DFT results

| Compound | Space group | Method | Result |
|---|---|---|---|
| tetragonal As2 Pd1 Ru1 Sr1 | I-4m2 | r2SCAN meta-GGA | unscreened plasma energy of free electrons 3.76 eV; least unscreened plasma energy over polarisations 3.42 eV; lowest plasmon 15.25 eV; sunlight absorbed by an opaque piece 50 %; daylight through a 10 nm film 36 %; width of hyperbolic range 0.00 eV |
| triclinic CH4O7P2Pu | P-1 | r²SCAN+rVV10 | energy above hull 67 meV/atom; cohesive energy 5.08 eV/atom; density 4.50 g/cm³; formation energy with spin-orbit coupling -1.905 eV/atom |
| tetragonal Au1 Rh1 Ti1 Zn1 | P4mm | r2SCAN meta-GGA | states at the Fermi level per eV per atom of its element (Ti 3d) 1.27; states at the Fermi level per eV per atom of its element (Rh 4d) 0.49; states at the Fermi level per eV per atom of its element (Au 5d) 0.11; states at the Fermi level per eV per atom of its element (Zn 3d) 0.007 |
| rhombohedral Co1 Fe3 | R-3m | r2SCAN meta-GGA | site moments (Fe) 2.80 μB; site moments (Co) 1.99 μB |
| trigonal Ba1 O6 Te1 Ti1 | P-31c | r2SCAN meta-GGA | highest NQR line (O) 1.68 MHz |
| monoclinic C8H6Br2CuN2 | C2/m | r²SCAN+rVV10 | magnetic moment 0.00 μB/atom |
| monoclinic H2 O7 Ti3 | C2/m | r²SCAN+rVV10 | formation energy -2.71 eV/atom |
| hexagonal Mg15 Sn1 | P-6m2 | r2SCAN meta-GGA | formation energy -0.02 eV/atom |
| monoclinic Ni2 Zn3 Zr2 | C2/m | r2SCAN meta-GGA | reflectance (450 nm) 49 %; reflectance (550 nm) 55 %; reflectance (633 nm) 58 %; reflectance (650 nm) 60 % |
| rhombohedral H6 K2 O6 Po1 | R-3 | HSE06 hybrid DFT | calculated band gap 4.35 eV |
| hexagonal Sc2 Se1 | P63/mmc | r2SCAN meta-GGA | wavelength (dip in reflectance) 460 nm; reflectance (dip in reflectance) 27 % |
| orthorhombic B4 La1 Mo1 | Pbam | r²SCAN with spin–orbit coupling | valence spin splitting 0.00 meV; valence spin splitting coefficient α 0.00 eV Å; conduction spin splitting 0.00 meV; conduction spin splitting coefficient α 0.00 eV Å |
| rhombohedral Al3 Er1 | R-3m | r2SCAN meta-GGA | reflectance (450 nm) 61 %; reflectance (550 nm) 61 %; reflectance (633 nm) 62 %; reflectance (650 nm) 62 % |
| orthorhombic Ni14 Rh1 Zn1 | Amm2 | r2SCAN meta-GGA | nearest neighbours (Ni–Ni) 2.45 Å; nearest neighbours (Ni–Rh) 2.48 Å; nearest neighbours (Ni–Zn) 2.49 Å |
| TaNb14Al | P4/mmm | r2SCAN meta-GGA | interband ε2 (0.5 eV) 97; interband ε2 (0.75 eV) 75; interband ε2 (1 eV) 52; interband ε2 (1.25 eV) 40; interband ε2 (1.5 eV) 30; interband ε2 (2 eV) 18 |
| tetragonal Br5 Fr2 Mn1 | I4mm | r²SCAN+U+rVV10 | volume 38.8 Å³/atom |